Task: estimate the HSE06 on r²SCAN geometries result for an O atom (of a hydroxyl; neighbours Zn at 1.93 Å (which has 4 O), Ga at 1.96 Å (5 O); H at 0.981 Å; 0.98 Å from the defect) at interstitial H (charge -1; as a hydroxyl; nearest metals Ga at 2.4 Å, Zn at 2.5 Å, Zn at 2.5 Å, Zn at 2.9 Å and Ga at 3.1 Å) in amorphous InGaZnO4 of low density (5.53 g/cm³) (remark: such values missed their lab check; a learned potential made the glass; it may ionize in a larger cell; metals trap two of the electrons, and in HSE06 such forms are almost never as stable as charge +1; includes a lasting rearrangement of the glass; the sign means little, as η is near 1).
Answer: quadrupole coupling C_Q of ¹⁷O 6.30 MHz and field-gradient asymmetry η 0.82